Simulation summary

Formula; Symmetry; Theory; V/N [Å³ per atom]
Ga3CuPt4La2; P-4m2, no. 115; r²SCAN; 19.1